When F6Fr2PbRb [Fm-3m, #225] is calculated with r2SCAN, the magnitude of the Pb spin magnetic moment with spin-orbit coupling is 0.17 μ_B.
When TiCoPtZn [F-43m] is calculated with r2SCAN, the magnitude of the Co spin magnetic moment with spin-orbit coupling is 1.60 μ_B.
When O6PuRa2Ti [Fm-3m, #225] is calculated with r2SCAN, the magnitude of the Pu spin magnetic moment with spin-orbit coupling is 3.35 μ_B.
We ran r2SCAN+rVV10 on CrMn2Te6V [R3, #146] and found that its magnitude of the Mn spin magnetic moment with spin-orbit coupling is 4.04 μ_B, its magnitude of the Cr spin magnetic moment with spin-orbit coupling is 3.27 μ_B, its magnitude of the V spin magnetic moment with spin-orbit coupling is 2.26 μ_B, its magnitude of the Te spin magnetic moment with spin-orbit coupling is 0.16 μ_B and its net spin moment with SOC is 13.17 μB per formula unit.